Task: estimate the r²SCAN+U result for Sr8Cu7HgF32 (Immm).
Answer: shear modulus μ 25 GPa and elastic modulus (E) 67 GPa

Task: estimate the r²SCAN+rVV10 result for ZrSbSe (C2/m).
Answer: shear modulus μ 59 GPa and elastic modulus (E) 146 GPa

Q: What does r²SCAN+U give for KTh2V3O12 (C2/c)?
A: The shear modulus μ is 35 GPa and the elastic modulus (E) is 90 GPa.

Q: What does r²SCAN+rVV10 give for KRh4As12 (Im-3)?
A: The shear modulus μ is 80 GPa and the elastic modulus (E) is 197 GPa.

Q: What does r2SCAN give for titanium monoantimonide (Fm-3m, #225)?
A: The shear modulus μ is 44 GPa and the elastic modulus (E) is 113 GPa.

Task: estimate the r2SCAN result for Mo2GaC MAX phase (P63/mmc).
Answer: shear modulus μ 101 GPa and elastic modulus (E) 261 GPa

Q: What does r²SCAN+rVV10 give for Ag2S3Te (Cc, #9)?
A: The shear modulus μ is 12 GPa and the elastic modulus (E) is 32 GPa.

Q: What does r²SCAN+rVV10 give for BaCuS3Sc (Cmcm, #63)?
A: The shear modulus μ is 42 GPa and the elastic modulus (E) is 104 GPa.

Task: estimate the r2SCAN result for Bi3OSr5 (I4/mcm, #140).
Answer: shear modulus μ 24 GPa and elastic modulus (E) 59 GPa

Q: What does r2SCAN give for D019 GaTi3?
A: The shear modulus μ is 59 GPa and the elastic modulus (E) is 154 GPa.

Q: What does r²SCAN+rVV10 give for Cd3MgSe4 (Pmn2_1, #31)?
A: The shear modulus μ is 15 GPa and the elastic modulus (E) is 40 GPa.

Q: What does r2SCAN give for HfN6Zr5 (C2/m, #12)?
A: The shear modulus μ is 160 GPa and the elastic modulus (E) is 400 GPa.

Task: estimate the r2SCAN result for As2CoO6 (P-31m, #162).
Answer: shear modulus μ 85 GPa and elastic modulus (E) 220 GPa

Task: estimate the r2SCAN result for Te4Ti5 (I4/m, #87).
Answer: shear modulus μ 28 GPa and elastic modulus (E) 69 GPa

Q: What does r2SCAN give for CoFeMn2P2 (Pmc2_1, #26)?
A: The shear modulus μ is 99 GPa and the elastic modulus (E) is 246 GPa.

Q: What does r2SCAN give for Ga3Nb2Zr3 (P6_3/mcm, #193)?
A: The shear modulus μ is 81 GPa and the elastic modulus (E) is 202 GPa.

Task: estimate the r2SCAN result for Gd2Ge2O7 (P1).
Answer: shear modulus μ 48 GPa and elastic modulus (E) 126 GPa

Task: estimate the r2SCAN result for GePtSc (Pnma, #62).
Answer: shear modulus μ 54 GPa and elastic modulus (E) 144 GPa

Task: estimate the r2SCAN result for NiS23Sc24Se24 (P1, #1).
Answer: shear modulus μ 28 GPa and elastic modulus (E) 70 GPa

Task: estimate the r2SCAN result for LaMgCu2 (P63/mmc).
Answer: shear modulus μ 24 GPa and elastic modulus (E) 62 GPa

Q: What does r²SCAN+U give for perovskite lutetium chromite?
A: The shear modulus μ is 108 GPa and the elastic modulus (E) is 278 GPa.

Task: estimate the r2SCAN result for Ga5La2Zn3 (Ibam, #72).
Answer: shear modulus μ 43 GPa and elastic modulus (E) 110 GPa

Task: estimate the r2SCAN result for Y2S (P4/nmm).
Answer: shear modulus μ 44 GPa and elastic modulus (E) 109 GPa

Task: estimate the r²SCAN+rVV10 result for Se3SiTl2 (P-1, #2).
Answer: shear modulus μ 9 GPa and elastic modulus (E) 24 GPa

Task: estimate the PBEsol result for C3Mo2Nb2 (C2/m, #12).
Answer: shear modulus μ 135 GPa and elastic modulus (E) 339 GPa

Q: What does r²SCAN+rVV10 give for Ge7SnTe8 (R3m, #160)?
A: The shear modulus μ is 27 GPa and the elastic modulus (E) is 64 GPa.

Q: What does r2SCAN give for FeIrO4 (Cmmm, #65)?
A: The shear modulus μ is 92 GPa and the elastic modulus (E) is 243 GPa.

Task: estimate the r2SCAN result for aluminum diboride (P6/mmm, #191).
Answer: shear modulus μ 126 GPa and elastic modulus (E) 311 GPa
Measurements on it find a Young's modulus of 500 GPa (single crystal, platelets, tensile, in platelet plane).

Task: estimate the r2SCAN result for Ti4Ta2C5 (C2/m).
Answer: shear modulus μ 171 GPa and elastic modulus (E) 411 GPa

Q: What does r2SCAN give for La2O5Sr2 (Cmce, #64)?
A: The shear modulus μ is 47 GPa and the elastic modulus (E) is 124 GPa.

Task: estimate the r2SCAN result for B24NbO48Sc7 (P1, #1).
Answer: shear modulus μ 27 GPa and elastic modulus (E) 67 GPa

Q: What does r²SCAN+rVV10 give for GeN3Sr3 (R-3, #148)?
A: The shear modulus μ is 44 GPa and the elastic modulus (E) is 109 GPa.